{"compound": "orthorhombic La2CuGa4Al3", "space_group": "C222", "system": "In_Al defect (5-fold site), 1 in every 9 substituted", "method": "HSE", "N(E) within ~0.4 eV of E_F [states/eV per atom]": 0.240}
{"compound": "tetragonal Ba2Sc2Sb2P(100) surface", "space_group": "I4/mmm", "system": "slab thickness = 12.3 Å", "method": "MACE-MPA-0 (machine-learned potential)", "specific surface energy [J/m2]": 0.63}
{"compound": "hexagonal GdCo4B", "space_group": "P6/mmm", "system": "neutral V_Gd defect (20-fold site), 36-atom supercell, referenced to the pure elements", "method": "r²SCAN", "formation enthalpy [eV]": 2.66}
{"compound": "tetragonal Sc4TiIn5(101) surface", "space_group": "P4/mmm", "system": "slab thickness = 9.3 Å", "method": "r2SCAN+rVV10", "remark": "doubtful: it includes the strain energy of another functional's geometry", "specific surface energy [J/m2]": 1.54}